DFT results

orthorhombic ordered Ga<sub>0.2</sub>Al<sub>0.8</sub>N in #71; GGA-PBEsol (remark: without LO-TO splitting); top zone-centre optical mode: 770 cm⁻¹